Calculations on Ag2CaSiSe3S in P1 with DFT (r2SCAN) (remark: doubtful: the cell and its end members may not have kept one structure) yield an alloy formation enthalpy from the I222 parent compounds CaAg2SiSe4 and CaAg2SiS4 of 0.084 meV atom⁻¹.